formula	symmetry	method	remark	energy of formation [eV/atom]	expt.
Sr3Tl6As4P2	P-1	DFT (LDA)	doubtful: it includes the strain energy of another functional's geometry	-0.44	-
HgGa4P4Se	R3m	TM	doubtful: it includes the strain energy of another functional's geometry	-0.30	-
orthorhombic TiCo$_7$Ni	No. 44	SevenNet-0 (machine-learned potential)	-	-0.10	-
CsKLiAlH6	F-43m	RPA@r²SCAN	doubtful: it includes the strain energy of another functional's geometry	-0.32	-
monoclinic SnSbTe$_3$	No. 11	rVV10	-	-0.15	-
tetragonal Sr$_2$PdNi$_3$As$_4$	No. 115	DFT-HSE06	-	-0.74	-
tetragonal Zr$_4$RhGe	No. 97	r²SCAN+SOC	doubtful: it includes the strain energy of another functional's geometry	-0.67	-
monoclinic Zr$_4$NiPtGe$_2$Si$_2$	No. 8	DFT-HSE06	-	-1.04	-
rhombohedral Mg$_4$Cu$_2$Zn	No. 166	DFT (LDA)	doubtful: it includes the strain energy of another functional's geometry	-0.03	-
orthorhombic Ca$_6$AuZn$_5$	No. 65	BEEF-vdW	doubtful: it includes the strain energy of another functional's geometry	-0.35	-
orthorhombic Ag$_4$Pd$_2$InSb	No. 71	optB88-vdW	doubtful: it includes the strain energy of another functional's geometry	-0.09	-
tetragonal Al$_2$GeTe	No. 122	MACE-MPA-0 (machine-learned potential)	-	-0.17	-
monoclinic Pd$_2$Au$_4$In$_3$	No. 15	DFT-r2SCAN	-	-0.30	-
monoclinic VPd$_2$NiGe$_2$	No. 11	r²SCAN+rVV10	doubtful: it includes the strain energy of another functional's geometry	-0.33	-
tetragonal Fe$_2$Ni$_{10}$AsP	No. 139	PET-OMat-S (machine-learned potential)	-	-0.17	-
BaYNO	Pca21	SevenNet-0+D3(BJ) (machine-learned potential)	-	-2.10	-
AgNCO	P21/m	r²SCAN+D3(BJ)	-	-0.30	formation enthalpy = -21.1 kcal/mol (cyanate, 298 K)
Sr4Hf4O11	Pmm2	r²SCAN+D3(BJ)-ATM	doubtful: it includes the strain energy of another functional's geometry	-3.51	-
alpha-BaCu$_2$Se$_2$	-	DFT-HSE06	-	-1.11	-
tetragonal Zn$_4$Se$_3$Te	No. 121	r²SCAN-L	-	-0.72	-
Pd2CuAl	I4/mmm	DFT-PBEsol	-	-0.65	-
monoclinic Ca$_2$LaYGa$_4$Ge$_4$	No. 12	DFT-r2SCAN	-	-0.67	-
orthorhombic Ta$_4$ReMo$_2$Ir	No. 47	DFT (LDA)	-	-0.37	-
orthorhombic HfZr$_2$Tl$_6$Ga$_3$	No. 69	rev-vdW-DF2	doubtful: it includes the strain energy of another functional's geometry	0.01	-